## LaCa$_{3}$H$_{8}$ [Pm$\bar{3}$m, cubic], wavelength: 633, thickness: 10
r²SCAN results
minimum plasma frequency over polarization directions: 2.68 eV
intermediate-to-maximum principal plasma frequency ratio: 1
photon-energy span of the optically clear window above the lowest-lying plasmon mode: 0.58 eV
optical reflectance for 633 nm light: 8 %
plasmonic FOM (−Re ε/Im ε) at 633 nm: 0.00
lightness in CIE L*a*b* colour space: 31